Compound, Space group, Case, Method, Result
Cd2Si2As3P, C2, Al interstitial (Al_i), "the study of a defect (r2SCAN, against HSE06's band edges)", "defect's formation energy in mid-gap, under the growth that favours it 3.77 eV; interstitial's formation energy in mid-gap, from its element 2.83 eV"
TaZn2N3, Cmc2_1, Li interstitial (Li_i), "the study of a defect (r2SCAN, against HSE06's band edges, with one trapped carrier's self-interaction removed)", "defect's formation energy in mid-gap, under the growth that favours it 1.32 eV; interstitial's formation energy in mid-gap, from its element -0.20 eV"
ScHo3O6, R-3, H interstitial (H_i), "the study of a defect (r2SCAN, against HSE06's band edges)", "defect's formation energy in mid-gap, under the growth that favours it 1.25 eV"
X2-yttrium monosilicate, -, Fe substitutional on Si (FeSi), "the study of a defect (r2SCAN, against HSE06's band edges)", "defect's formation energy in mid-gap, under the growth that favours it 0.50 eV"